Computed values

Calculations on the gas-phase protolysis MnCp2 + HBr → MnCpBr + CpH with ωB97X-D3(BJ) yield a length of the hydrogen–bromine bond that reacts in the second reactant of 1.42 angstrom and a H-Br Mayer BO (reacting bond, reactant 2) of 0.99.

Calculations on the transition state of the gas-phase protolysis W(CH3O)Br4 + CH3OH → W(CH3O)2Br3 + HBr (doublet path) with ωB97X-D3(BJ) yield a forming H–Br bond length of 1.54 angstrom and a Mayer bond index for the forming H-Br bond of 0.73.

With ωB97X-V, we obtain for the gas-phase silylation TS for MoBr4 + SiHCl3 → Mo(SiCl3)Br3 + HBr (along the triplet reaction coordinate) a forming H–Br bond length of 1.75 angstrom and a Mayer bond index for the forming H-Br bond of 0.37.